Calculated properties

At the PBE0-D3(BJ) level, gaseous SeMe(tBu) shows a shortest Se-C distance (centre to ligand) of 1.939 Å, a longest Se-C distance (centre to ligand) of 1.982 Å, an intrinsic atomic orbital charge on the central Se of 0.10 e and a Bader charge on the central Se of 0.13 e.